Simulation summary

Formula	System	Theory	Remark	Result
Si27C18O45H54 model of organosilicate glass (SiCOH) with a methyl-to-silicon ratio of 2:3	reaction Si-O + HCl → Si-Cl + H-O of one molecule with one Si-O bond, a single typical 1.62 Å bond between the attacked Si (bound to 3 O, 1 C) and the leaving O (bound to 2 Si, bond angle 150°)	r2SCAN+rVV10	the glass is a bond-switching model	zero-point contribution to the precursor-state energy (referenced to the gas-phase molecule and pristine glass) 0.06 eV; zero-point energy correction to the reaction energy (relative to the free gas and the empty glass) 0.14 eV
hydrogenated amorphous silicon nitride (SiN:H) with 20% H (modelled as Si44N62H26)	reaction Si-H + H2 → Si-H + H2 of one molecule with one Si-H bond, at one 1.48 Å bond picked as typical, with the attacked Si bonded to 1 H and 3 N, and the leaving H to 1 Si	r2SCAN+rVV10	the glass is a bond-switching model	zero-point contribution to the precursor-state energy (referenced to the gas-phase molecule and pristine glass) 0.11 eV
Si40O40N18C10H14 model of amorphous SiOCN with 11 at.% hydrogen	reaction Si-N + NH3 → Si-NH2 + H-N of one molecule with one Si-N bond, one typical site, d(Si–N) = 1.77 Å, ∠Si–N–Si = 107° and 122° to this bond, attacked Si coordination 1 O + 2 N + 1 C, leaving N coordination 3 Si	r2SCAN+rVV10	the glass is a bond-switching model; other bonds change too	zero-point contribution to the precursor-state energy (referenced to the gas-phase molecule and pristine glass) 0.19 eV; zero-point energy correction to the reaction energy (relative to the free gas and the empty glass) 0.17 eV
PSG with a 1:8 P:Si atomic ratio (modeled as Si32P4O74)	reaction Si-O + HBr → Si-Br + H-O of one molecule with one Si-O bond, attack on the Si of an SiO4 unit at one 1.63 Å bond chosen for a low saddle point, leaving O shared by 2 Si with a bridging angle of 126°	r2SCAN+rVV10	the glass is a bond-switching model	zero-point contribution to the precursor-state energy (referenced to the gas-phase molecule and pristine glass) 0.05 eV
amorphous SiC:H with a hydrogen content of 42 at.% (simulation cell Si40C44H60)	reaction Si-C + H2O → Si-OH + H-C of one molecule with one Si-C bond, one scissile bond of 1.9 Å picked for a low-energy TS, attacked Si centre bearing 4 C, departing C bearing 4 Si at 86°, 121° and 122° to the scissile bond	r2SCAN+rVV10	the glass is a bond-switching model	zero-point contribution to the precursor-state energy (referenced to the gas-phase molecule and pristine glass) 0.07 eV; zero-point energy correction to the transition-state energy relative to the free gas and the empty glass -0.05 eV; zero-point energy correction to the reaction energy (relative to the free gas and the empty glass) 0.10 eV
a-SiCN:H with 39 at.% H (modeled as Si36N22C28H54)	reaction Si-CH3 + H2O → Si-OH + CH4 of one molecule with one Si-CH3 bond, at a typical Si–C linkage of 1.87 Å, target Si bonded to 2 N and 2 C, leaving C to 3 H and 1 Si, with Si–C–X angles of 110°, 111° and 113°	r2SCAN+rVV10	the glass is a bond-switching model	zero-point contribution to the precursor-state energy (referenced to the gas-phase molecule and pristine glass) 0.09 eV; zero-point energy correction to the transition-state energy relative to the free gas and the empty glass -0.03 eV; ZPE correction to the reaction energy (relative to the free gas and the empty glass, by-product removed to the gas phase) 0.04 eV
a-Si2N2O	reaction Si-N + NH3 → Si-NH2 + H-N of one molecule with one Si-N bond, single bond of length 1.76 Å chosen for a low saddle-point energy, nearest neighbours 2 O and 2 N for the attacked Si and 3 Si for the leaving N, angles to the bond at the latter 116° and 130°	r2SCAN+rVV10	a learned potential made the glass	zero-point contribution to the precursor-state energy (referenced to the gas-phase molecule and pristine glass) 0.19 eV; zero-point energy correction to the reaction energy (relative to the free gas and the empty glass) 0.13 eV
Si28B24N54C8H10 model of amorphous SiBCN with 8 at.% hydrogen	reaction B-C + H2 → B-H + H-C of one molecule with one B-C bond, for a single 1.64 Å bond selected for its low transition-state energy, attacked B coordinated by 1 N and 2 C, leaving C by 2 B and 2 Si at 91°, 117° and 121° to that bond	r2SCAN+rVV10	the glass is a bond-switching model; this glass's gap and easiest reactions may be those of defects	zero-point contribution to the precursor-state energy (referenced to the gas-phase molecule and pristine glass) 0.04 eV; zero-point energy correction to the reaction energy (relative to the free gas and the empty glass) 0.29 eV
normal-density SiO2 continuous random network generated by bond switching	reaction Si-O + NH3 → Si-NH2 + H-O of one molecule with one Si-O bond, for one representative 1.61 Å Si–O bond, attacked Si coordinated by 4 O, leaving O by 2 Si, Si–O–Si angle 132°	r2SCAN+rVV10	the glass is a bond-switching model	zero-point contribution to the precursor-state energy (referenced to the gas-phase molecule and pristine glass) 0.06 eV